DFT results

formula & space group & case & theory & remark & isotropic hyperfine coupling constant of ¹⁷⁷Hf [MHz] & axial hyperfine constant b of hafnium-177 with A∥ = a + 2b [MHz] \\
\hline
monoclinic HfO2 & P21/c & interstitial Fe, charge +2, spin 2, about Ci symmetry, nucleus: Hf with 7 O at 2.04 to 2.22 Å, 2.99 Å from the atom with the most spin, mean of 2 alike & HSE06 hybrid DFT & hardly checked against measurements for such a metal; the isotropic part lacks core polarization & 0.77 & 0.07 \\